{"formula": "ZnBe4(CN2)5", "sg": "I-4", "xc": "r2SCANh", "static dielectric constant ε0": 6.6}
{"formula": "LaAlN2", "sg": "P3121", "xc": "hybrid DFT (HSE06)", "static dielectric constant ε0": 19.0}
{"formula": "NaCd2AlTe4", "sg": "Pmn21", "xc": "r2SCAN+rVV10", "static dielectric constant ε0": 8.9}
{"formula": "TaOBr₃", "sg": "I4/mmm", "xc": "DFT (r2SCAN)", "static dielectric constant ε0": 7.0}